| formula | space group | system | method | remark | result |
|---|---|---|---|---|---|
| ScIn3AlN5 | Imm2 | - | r²SCAN+SOC | - | volume 14 A^3/atom |
| SrY4Se5 | R-3m | under +2.25% shear between [0001] and [1-100] | PET-OMAD-S (machine-learned potential) | - | total energy per atom referenced to zero strain 2.243 meV per atom; shear stress 1.341 GPa |
| Pt2Pd3Si4 | P3m1 | - | r2SCAN | - | mean density of states in a window of roughly ±0.2 eV centred on EF 0.388 states/eV per atom |
| HgZn3S4 | P3m1 | +1% biaxial strain in the (0001) plane | PBEsol | without LO-TO splitting | highest optical phonon frequency at Γ 334 cm-1 |
| Sn2ZnO2Cl2 | C2/m | - | PBEsol+D3(BJ) | doubtful: it includes the strain energy of another functional's geometry | E_f -1.4 eV atom⁻¹ |
| C5H13Cl3N2Zn | P2_1 | P = 2 GPa | HSE06+D3 | - | calculated Eg (direct) 6.901 eV |
| Zr3CrAl2C2 | P3m1 | on the lattice of Ta3CrAl2C2 | HSE06 | - | mean density of states in a window of roughly ±0.2 eV centred on EF 0.318 states/eV per atom |
| Sc4PtZnAlGa | R3m | - | r2SCAN | - | mean density of states in a window of roughly ±0.2 eV centred on EF 0.473 states/eV per atom |